tetragonal MoCr2O6 (No. 136); r2SCAN+U; mean net atomic charge of Cr from Bader analysis 1.93 e; mean net atomic charge of Mo from Bader analysis 2.94 e; mean net atomic charge of O from Bader analysis -1.13 e
orthorhombic Li2Si2O5 (No. 37); r2SCAN meta-GGA; mean net atomic charge of Li from Bader analysis 0.90 e; mean net atomic charge of Si from Bader analysis 3.34 e; mean net atomic charge of O from Bader analysis -1.69 e
WOF3 (P212121); r2SCAN+U; mean net atomic charge of W from Bader analysis 3.08 e; mean net atomic charge of O from Bader analysis -1.08 e; mean net atomic charge of F from Bader analysis -0.67 e
MgNi4CoO8 (P-1); r2SCAN+U; mean net atomic charge of Mg from Bader analysis 1.76 e; mean net atomic charge of Ni from Bader analysis 1.38 e; mean net atomic charge of Co from Bader analysis 1.64 e; mean net atomic charge of O from Bader analysis -1.11 e